Computed values

Formula  Space group  Case  Functional  Remark  Result
magnesium zinc selenide (Mg$_5$ZnSe)  P4/mmm  -  LDA  -  mean atomic volume 21.2 Å³ per atom
Ga$_2$Al$_3$P$_4$As  Imm2  -  r2SCAN  doubtful  CBM effective mass 0.37 m0
Cu$_2$ZrSTe$_2$  C2/m  -  HSE06  -  theoretical minimum vertical band gap 1.028 eV
Ca$_4$TeSeF$_4$  Cmmm  +2% biaxial strain in the (001) plane  HSE06  without LO-TO splitting  highest-frequency Γ mode without LO–TO splitting 372 cm-1
strontium calcium arsenide (SrCa$_2$As$_2$)  P$\bar{3}$m1  +2.4% biaxial strain in the (0001) plane, other dimensions held  r2SCAN+D3(BJ)-ATM  without LO-TO splitting  highest-frequency Γ mode without LO–TO splitting 205 cm-1
strontium zinc fluoride (SrZn$_2$F$_6$)  C2/m  -  PBEsol  -  wavenumber of the lowest-lying optical phonon at the Brillouin zone centre (negative if imaginary) 72.41 cm-1; mean electronic dielectric constant ε$_∞$ 2.283; long-wavelength index of refraction (isotropic average) 1.511
orthorhombic black P  -  +1.5% shear strain between [100] and [001]  LDA (VWN)  -  density of states N(E) averaged over approximately E$_F$ ± 0.2 eV 0.040 states/eV per atom
HfAgZn  P-6m2  -  HSE06  -  theoretical band gap E$_g$ 0.00 eV
SnSi3  R-3m  -  CHGNet 0.3.0 (machine-learned potential)  -  mean atomic volume 23.9 Å³ per atom
Ta$_2$AlW$_6$Ti$_3$ intermetallic  Imm2  -  vdW-DF  doubtful: it includes the strain energy of another functional's geometry  formation energy from the elements -0.04 eV per atom
TaV$_2$SiC$_4$  P3m1  +2% biaxial strain in the (10-10) plane  optB88-vdW  -  density of states N(E) averaged over approximately E$_F$ ± 0.2 eV 0.656 states/eV per atom; strain energy per atom 10.27 meV per atom; mean biaxial stress (tension positive) 6.861 GPa
B$_7$N$_4$P$_3$  I$\bar{4}$m2  -  r2SCAN  -  mean atomic volume 8.1 Å³ per atom